Calculated properties

a-HfO₂ slab with 6.7 surface OH per nm², reaction OH* + triazole → C2H2N3* + H2O (triazole = 1,2,4-triazole), 1.19 nm² surface unit cell
functional: r2SCAN+rVV10
remark: one patch of a glass that a learned potential made
Bader partial charge on the reacting Hf atom in the transition-state structure: 2.73 e
Bader partial charge on the reacting O atom in the transition-state structure: -1.24 e
Bader partial charge on the reacting H atom in the transition-state structure: 0.60 e

bare TiSi₂(001) in the C54 phase, reaction HfCl4 → HfCl3* + Cl* at a full inhibitor layer of 3-hexyne (bound by hexyne → C6H9* + H*; 2.6 per nm²), 1.57 nm² surface unit cell
functional: r2SCAN+rVV10
remark: an unconfirmed saddle; other bonds change too; the slab has a lower form
Bader partial charge on the reacting Hf atom in the transition-state structure: 2.10 e
Bader partial charge on the reacting Cl atom in the transition-state structure: -0.67 e

α-cristobalite SiO₂(101) with single silanols (one OH per surface Si) at 4.9 per nm², reaction O-Hf(C5H5)(NMe2)2* + NH3 → O-Hf(NH2)(NMe2)2* + CpH (co-reactant's ligand exchange; following O-H* + HfCp(NMe2)3 → O-Hf(C5H5)(NMe2)2* + HNMe2; the grafted Hf is bonded to one O of the surface), surface cell area 1.63 nm²
functional: r2SCAN+rVV10
q_Bader of the reacting Hf atom at the TS: 2.55 e
q_Bader of the reacting N atom at the TS: -1.29 e
q_Bader of the reacting H atom at the TS: 0.34 e

clean Cu(111) surface, reaction HfCp(NMe2)3 → Hf(C5H5)(NMe2)2* + NMe2* (HfCp(NMe2)3 = (cyclopentadienyl)tris(dimethylamido)hafnium) at a full inhibitor layer of ethanol (bound by EtOH → C2H5O* + ½ H2; 4.7 per nm²), 1.48 nm² surface unit cell
functional: r2SCAN+rVV10
remark: a surface atom is drawn up, over an unknown barrier; an unconfirmed saddle; includes a rearrangement of the surface; the inhibitors move aside, over an unknown barrier
Bader partial charge on the reacting Hf atom in the transition-state structure: 2.40 e
Bader partial charge on the reacting N atom in the transition-state structure: -1.15 e

clean W(110) surface, reaction Hf(OiPr)4 → Hf(OiPr)3* + OiPr* (Hf(OiPr)4 = tetraisopropoxohafnium) at a full inhibitor layer of butanethiol (bound by BuSH → C4H9* + S* + ½ H2; 2.7 per nm²), less one molecule per cell,, 1.48 nm² surface unit cell
functional: r2SCAN+rVV10
remark: an unconfirmed saddle; the inhibitors move aside, over an unknown barrier
Bader partial charge on the reacting Hf atom in the transition-state structure: 2.41 e
Bader partial charge on the reacting O atom in the transition-state structure: -1.16 e